Calculated properties

Compound & Functional & Remark & Result \\
\hline
Co–Hf metallic glass (89 at.% Co and 11 at.% Hf) & r²SCAN & a learned potential made the glass & ρ 9.996 g/cm3; mean bond length 2.578 Å; formation energy per atom 0.00298 eV/atom \\
a-Ga–Ge–Te–S (5 at.% Ga, 40 at.% Ge, 26.4 at.% Te and 28.6 at.% S) & a learned potential & - & ρ 4.430 g/cm3; atomic density 35.38 atoms/nm³; average coordination number 2.971 \\
amorphous Ge48Se40Te12 & r²SCAN+rVV10 & a learned potential made the glass & ρ 4.893 g/cm3; Young modulus 27.4 GPa; average coordination number 2.97; mean bond length 2.541 Å; formation energy per atom -0.0862 eV/atom \\
a-Si$_{0.61}$B$_{0.28}$Li$_{0.11}$O$_{x}$ & r²SCAN+rVV10 & a learned potential made the glass & ρ 2.115 g/cm3; Young modulus 47.0 GPa; average cation CN 3.71; mean bond length 1.610 Å; formation energy per atom -2.81 eV/atom \\
amorphous silicon strontium magnesium oxynitride (Si$_{0.39}$Sr$_{0.39}$Mg$_{0.22}$O$_{0.96}$N$_{0.287}$) & a learned potential & - & ρ 3.598 g/cm3; atomic density 69.69 atoms/nm³; average cation coordination 5.245 \\
amorphous hafnium aluminum oxynitride (Hf$_{0.59}$Al$_{0.41}$O$_{1.373}$N$_{0.281}$) & r²SCAN+rVV10 & a learned potential made the glass & ρ 7.469 g/cm3; Young modulus 147 GPa; average cation CN 5.42; mean bond length 2.018 Å; formation energy per atom -3.15 eV/atom \\
a-Ge–Sb–Te (40 at.% Ge, 22 at.% Sb and 38 at.% Te) & r²SCAN+rVV10 & a learned potential made the glass & ρ 5.667 g/cm3; Young modulus 32.3 GPa; average coordination number 3.08; mean bond length 2.706 Å; formation energy per atom 0.0856 eV/atom \\
a-NbWTeO$_{x}$ (Nb:W:Te = 7:5:88) & r²SCAN+rVV10 & a learned potential made the glass & ρ 5.575 g/cm3; Young modulus 46.8 GPa; average cation CN 4.24; mean bond length 1.959 Å; formation energy per atom -1.31 eV/atom \\
amorphous indium zinc oxide (Zn/(In+Zn) = 0.45) & r²SCAN+rVV10 & a learned potential made the glass & ρ 6.389 g/cm3; Young modulus 98.1 GPa; average cation CN 4.96; mean bond length 2.095 Å; formation energy per atom -1.67 eV/atom \\
amorphous Si45Ge22Se33 & r²SCAN+rVV10 & a learned potential made the glass & ρ 3.771 g/cm3; Young modulus 58.7 GPa; average coordination number 3.34; mean bond length 2.380 Å; formation energy per atom -0.0514 eV/atom \\
amorphous Al27Ta27W27Cu19 & r²SCAN & a learned potential made the glass & ρ 12.45 g/cm3; average coordination number 12.3; mean bond length 2.813 Å; formation energy per atom 0.0815 eV/atom \\
a-TiHfBiO$_{x}$ (Ti:Hf:Bi = 81:11:8) & r²SCAN+rVV10 & a learned potential made the glass & ρ 5.106 g/cm3; Young modulus 127 GPa; average cation CN 5.81; mean bond length 2.001 Å; formation energy per atom -3.22 eV/atom \\
amorphous hafnium silicon oxide (Si/(Hf+Si) = 0.13) & r²SCAN+rVV10 & a learned potential made the glass & ρ 8.692 g/cm3; Young modulus 142 GPa; average cation CN 6.11; mean bond length 2.066 Å; formation energy per atom -3.62 eV/atom \\
a-Ag–Sb–Te–Se (20 at.% Ag, 16 at.% Sb, 38 at.% Te and 26 at.% Se) & r²SCAN+rVV10 & a learned potential made the glass & ρ 6.243 g/cm3; Young modulus 28.3 GPa; average coordination number 3.57; mean bond length 2.793 Å; formation energy per atom -0.0343 eV/atom \\
a-Ge–As–Se (19 at.% Ge, 15 at.% As and 66 at.% Se) & r²SCAN+rVV10 & a learned potential made the glass & ρ 4.176 g/cm3; Young modulus 13.5 GPa; average coordination number 2.53; mean bond length 2.395 Å; formation energy per atom -0.131 eV/atom \\
Fe–Si–P metallic glass (69 at.% Fe, 6 at.% Si and 25 at.% P) & r²SCAN & a learned potential made the glass & ρ 6.803 g/cm3; average coordination number 11.7; mean bond length 2.533 Å; formation energy per atom -0.168 eV/atom \\